DFT results

crystal & symmetry & functional & result & measured \\
\hline
Ho$_2$CuGe$_4$O$_{12}$ & No. 2 & DFT (PBE) & density 5.62 g/cm³; decomposition energy (negative if stable) 8 meV/atom & - \\
M'-yttrium tantalate & - & DFT (PBE) & density 7.35 g/cm³; decomposition energy (negative if stable) -56 meV/atom; atomization energy per atom 7.40 eV/atom & YTaO4 (M' monoclinic, P2/c): density = 7.55 g/cm³ (lightly doped phosphor) \\
CsLiCd$_3$O$_4$ & No. 8 & r2SCAN meta-GGA & density 6.25 g/cm³; decomposition energy (negative if stable) 15 meV/atom; atomization energy per atom 3.23 eV/atom & - \\
PrCrGe$_3$ & No. 194 & r2SCAN meta-GGA & density 6.99 g/cm³; decomposition energy (negative if stable) 46 meV/atom; DOS at the Fermi level 0.24 per eV per atom & - \\
NaAuI$_2$ & No. 111 & r2SCAN+rVV10 & density 5.23 g/cm³; decomposition energy (negative if stable) 76 meV/atom; atomization energy per atom 2.64 eV/atom & - \\
TlPbI$_3$ (thallium lead iodide) & No. 63 & DFT (PBE) & density 6.04 g/cm³; decomposition energy (negative if stable) 11 meV/atom; atomization energy per atom 2.44 eV/atom & density = 6.6 g/cm³ (measured density) \\
Sc$_3$Ta$_2$N$_6$ & No. 12 & r2SCAN meta-GGA & density 7.54 g/cm³; decomposition energy (negative if stable) 65 meV/atom; atomization energy per atom 6.89 eV/atom; DOS at the Fermi level 0.20 per eV per atom & - \\
Rb$_2$MnSb$_4$O$_{12}$ & No. 12 & r2SCAN meta-GGA & density 4.61 g/cm³; decomposition energy (negative if stable) 33 meV/atom; atomization energy per atom 4.27 eV/atom & - \\
Ba$_2$TbVO$_6$ & No. 225 & r2SCAN meta-GGA & density 6.80 g/cm³; decomposition energy (negative if stable) 103 meV/atom & - \\
RbLuInF$_7$ & No. 9 & r2SCAN meta-GGA & density 5.53 g/cm³; atomization energy per atom 4.85 eV/atom & - \\
CoNiGa$_2$ & No. 225 & r2SCAN meta-GGA & density 8.94 g/cm³; decomposition energy (negative if stable) 33 meV/atom; atomization energy per atom 4.05 eV/atom; DOS at the Fermi level 0.23 per eV per atom & - \\
MgInAlF$_6$ & No. 216 & r2SCAN meta-GGA & density 3.96 g/cm³; decomposition energy (negative if stable) 97 meV/atom; atomization energy per atom 4.76 eV/atom & - \\